We ran r2SCAN on Al₄Y₄O₁₁ in P1 and found that its shear modulus μ is 114 GPa and its modulus of elasticity is 283 GPa. When CuRhV₆ in Pm3̄ is calculated with r2SCAN, the shear modulus μ is 97 GPa and the modulus of elasticity is 254 GPa.